Simulation summary

At the r²SCAN level, Ni₃In in I4/mmm shows an average partial charge on nickel by Bader partitioning of -0.16 e and an average partial charge on indium by Bader partitioning of 0.49 e.